First-principles data

* ZrGeS3Te (P3m1): r²SCAN (remark: doubtful: it includes the strain energy of another functional's geometry) formation enthalpy -0.78 eV per atom
* BeCdSn2As4 (I-4): PET-OMAD-S (machine-learned potential) modulus of rigidity (Hill average) 27.81 GPa, VRH Young's modulus 71.94 GPa, elastic stiffness coefficient c11 81.45 GPa, elastic stiffness coefficient c12 46.12 GPa, elastic stiffness coefficient c13 45.36 GPa, elastic stiffness coefficient c33 85.16 GPa
* CsRb2TeF (P4/mmm): r²SCAN hole effective mass (harmonic mean over directions) 0.670 m0, modulus of rigidity (Hill average) 11.57 GPa, VRH Young's modulus 28.98 GPa, elastic stiffness coefficient c11 37.26 GPa, elastic stiffness coefficient c12 12.69 GPa
* Al4As3Sb (Amm2): MN15-L hole effective mass (harmonic mean over directions) 0.289 m0